Computed values

Calculations on HgZrMg (space group P4/nmm) with hybrid DFT (HSE06) yield a volume of 21.6 Å³ per atom.
With DFT (PBEsol), we obtain for Zr3Fe2Co (space group P4/mmm) an energy of formation of -0.27 eV per atom.
With DFT (r2SCAN), we obtain for La$_{3}$Ca$_{3}$As$_{2}$PS$_{3}$ (space group Cm) (at the lattice parameters of Ca$_{3}$Y$_{3}$As$_{2}$PS$_{3}$) a hole mass (harmonic mean over directions) of 0.579 m_e.
With hybrid DFT (HSE06), we obtain for Al5PdTb (space group P4/mmm) a bulk modulus of 95 GPa.
Calculations on Ca4Ir2RuPtN4 (space group Fmmm) with PET-OMat-S (machine-learned potential) yield an energy of formation of -0.67 eV per atom.
Calculations on COS (carbon oxysulfide) (space group R3m) (external pressure of 4.5 GPa) with r²SCAN+D3(BJ) yield a hole mass (harmonic mean over directions) of 2.443 m_e.
Calculations on Al$_{3}$NiRu$_{2}$ (space group P4/mmm) with WC yield a reflectance at 589 nm of 45.08 %, a refractive index at 589 nm of 2.409, an extinction coefficient at 589 nm of 2.434, a refractive index at 193 nm of 2.540 and an extinction coefficient at 193 nm of 1.649.
With DFT (r2SCAN), we obtain for Sn$_{3}$CuAgCo$_{7}$ (space group Imm2) an energy of formation of 0.17 eV per atom.